Computed values

compound  case  method  O-Si distance at the transition state (a bond that the reaction forms) [Å]  H-F distance at the transition state (a bond that the reaction forms) [Å]  H-O distance at the transition state (a bond that the reaction breaks) [Å]  F-Si distance at the transition state (a bond that the reaction breaks) [Å]  lower bound on the transition state's imaginary frequency [cm-1]
β-Si3N4(0001) with 6.0 F and 6.0 NH per nm²  ligand transfer F* + Hacac → acac* + HF, which hands acac to a top Si atom (originally bonded to 3 N and 1 F), 1.50 nm² cell  r²SCAN+rVV10  1.74  1.23  1.13  2.31  231